Simulation summary

aluminum orthophosphate (AlPO4) (#82), (100) surface plane, t_film = 10.1 Å
functional: PBEsol
average distance from each atom to its closest neighbor: 1.585 Å
extent of the slab's atomic coordinates along the surface normal: 9.280 Å
shortest interatomic contact: 1.468 Å

Al1 Ga1 P1 Sb1 (#160), (11-20) surface plane, t_film = 6.3 Å
functional: PBEsol
average distance from each atom to its closest neighbor: 2.429 Å
extent of the slab's atomic coordinates along the surface normal: 4.915 Å
shortest interatomic contact: 2.329 Å